Simulation summary

According to r2SCAN-D4//ωB97X-D3(BJ), the gas-phase dissociative ionization e⁻ + IrMeF3 → IrMeF2 + F⁺ + 2 e⁻ (remark: not checked against measurements; a ground state's spin is unsure) has a thermochemical threshold Eth(0 K) of 20.67 eV.
At the harmonic transition-state theory on RPBE//rev-vdW-DF2 level, the reaction MoH2Cp2* + H* → MoHCp2* + H2* on Si-terminated Mo3Si(110) shows a log10 of the forward rate constant in site⁻¹ s⁻¹ at 200 °C and unit coverages of 11.7, a log10 of the forward rate constant in site⁻¹ s⁻¹ at 300 °C and unit coverages of 12.0, a log10 of the forward rate constant in site⁻¹ s⁻¹ at 400 °C and unit coverages of 12.3 and a log10 of the reverse rate coefficient in s⁻¹ per surface site at 300 °C, for unit coverages of the reacting species of 9.3.